Ag3Zn4 (space group No. 71) by r2SCAN → nearest neighbours (Zn–Zn) 2.68 Å, nearest neighbours (Ag–Zn) 2.73 Å
TaCoNiRh (space group Pmmm) by r2SCAN → states at the Fermi level per eV per atom of its element (Ta 5d) 0.10, states at the Fermi level per eV per atom of its element (Co 3d) 0.50, states at the Fermi level per eV per atom of its element (Ni 3d) 0.22, states at the Fermi level per eV per atom of its element (Rh 4d) 0.19
Ag2In2SeS3 (space group No. 5) by r2SCAN+rVV10 shifted to the HSE06 gap → refractive index at long wavelengths 2.55, electronic permittivity 6.50, refractive index at 589 nm 2.73, birefringence at long wavelengths 0.046, birefringence at 589 nm 0.130, onset of direct absorption at 1 per μm 1.45 eV
MgGa (space group No. 51) by r2SCAN → interband ε2 (3 eV) 18, interband ε2 (5 eV) 1.9
CuNiTe4 (space group No. 12) by r2SCAN → states at the Fermi level per eV per atom of its element (Cu 3d) 0.16, states at the Fermi level per eV per atom of its element (Ni 3d) 0.45, states at the Fermi level per eV per atom of its element (Te 5s) 0.021, states at the Fermi level per eV per atom of its element (Te 5p) 0.45
CsLiLaCl5 (space group C2/c) by r2SCAN+rVV10 → electrons per atom (filled shells, Cs 5p) 6.0, band centre from the valence band top (filled shells, Cs 5p) -5.46 eV, electrons per atom (filled shells, La 5d) 1.5, electrons per atom (filled shells, La 4f) 0.2, band centre from the valence band top (filled shells, La 4f) -0.62 eV, electrons per atom (filled shells, Cl 3p) 5.6
BePH3 (space group C2) by r2SCAN + SOC → r2SCAN gap with the coupling 3.43 eV
YbPd3 (space group Pm-3m) by r2SCAN → field gradient Vzz (Yb) 0.00 ×10²¹ V/m², field gradient Vzz (Pd) -8.63 ×10²¹ V/m², field gradient's asymmetry (Pd) 0.00, quadrupole coupling size (Pd) 138 MHz, highest NQR line (Pd) 41.3 MHz
Ba3Sr4Ag (space group No. 123) by r2SCAN → mean Bader charge (Ba) 0.29 e, mean Bader charge (Sr) 0.21 e, mean Bader charge (Ag) -1.70 e
BaIrZnIn2 (space group No. 123) by r2SCAN → colour CIELAB (L*) 73, colour CIELAB (a*) 2, colour CIELAB (b*) -4, colour CIELAB (C*) 5
Mg2InGa (space group P4/mmm) by r2SCAN → reflectance (450 nm) 81 %, reflectance (550 nm) 77 %, reflectance (633 nm) 67 %, reflectance (650 nm) 68 %
Mn5SiB2 (space group No. 140) by r2SCAN → field gradient Vzz (Si) 1.85 ×10²¹ V/m², field gradient's asymmetry (Si) 0.00, field gradient Vzz (B) 0.32 ×10²¹ V/m², field gradient's asymmetry (B) 0.11, quadrupole coupling size (B) 0.314 MHz, highest NQR line (B) 0.157 MHz
TaNb2MoCo2 (space group Fmm2) by r2SCAN → mean Bader charge (Ta) 0.77 e, mean Bader charge (Nb) 0.75 e, mean Bader charge (Mo) -0.05 e, mean Bader charge (Co) -1.11 e
Ca2InBi5 (space group No. 65) by r2SCAN+rVV10 → mean Bader charge (Ca) 1.36 e, mean Bader charge (In) -0.03 e, mean Bader charge (Bi) -0.54 e
Na6Si2Se7 (space group No. 15) by r2SCAN+rVV10 → electrons per atom (filled shells, Si 3p) 2.3, electrons per atom (filled shells, Se 4p) 4.9, band centre from the valence band top (filled shells, Se 4p) -1.56 eV
NiBi3 (space group No. 11) by r2SCAN+rVV10 → nearest neighbours (Ni–Bi) 2.69 Å
K3Na2TlBr6 (space group No. 12) by r2SCAN + SOC → valence spin splitting 0.00 meV, valence spin splitting coefficient α 0.00 eV Å, conduction spin splitting 0.00 meV, conduction spin splitting coefficient α 0.00 eV Å
KAgF4 (potassium tetrafluoroargentate) (space group No. 140) by r2SCAN → gap slope with pressure -36.0 meV/GPa, theoretical gap slope with log volume 1.00 eV, theoretical least direct gap slope with log volume 0.52 eV, hydrostatic bulk modulus 27.7 GPa
CaLaCuSeS2 (space group Cmcm) by HSE06 → theoretical least direct gap 2.20 eV, theoretical band gap with spin-orbit coupling 2.15 eV
CePuP2 (space group No. 166) by r2SCAN → magnetisation 0.70 T, spin polarisation at Fermi level 90 %
Pd3AuAs8 (space group No. 148) by r2SCAN → bulk modulus 117 GPa
Ba3Y2WO9 (space group P-3m1) by HSE06 → theoretical least direct gap 3.95 eV, theoretical band gap with spin-orbit coupling 3.82 eV, theoretical least direct gap with spin-orbit coupling 3.89 eV
Cr2TiS4 (space group No. 12) by r2SCAN → states at the Fermi level 0.17 per eV per atom
Pd8CuAu3 (space group No. 1) by r2SCAN → magnetisation 0.090 T, spin polarisation at Fermi level -46 %